Computed values

r²SCAN run on SnSrGeO5 (C2/c), 300 K finished: 50% thermal conductivity accumulation frequency at 100 nm grain size = 89 cm-1, 90% thermal conductivity accumulation frequency at 100 nm grain size = 266 cm-1
r²SCAN+rVV10 run on RbTbS2 (R-3m), at 300 K finished: 50% thermal conductivity accumulation frequency at 100 nm grain size = 65 cm-1, 90% thermal conductivity accumulation frequency at 100 nm grain size = 118 cm-1